compound & space group & case & theory & lowest q = 0 optical phonon frequency ν_opt (minus sign if imaginary) [1/cm] \\
\hline
LaIrGa3 & I4mm & - & hybrid DFT (HSE06) & 63.72 \\
V₅Mo & Cmmm & - & hybrid DFT (HSE06) & 149.1 \\
titanium(III) nitride (TiN) & P6̄2m & constrained to the TiO lattice & GFN1-xTB (tight binding) & 132.2 \\
MoPt & P-6m2 & on the lattice of MoRu & hybrid DFT (HSE06) & 165.8 \\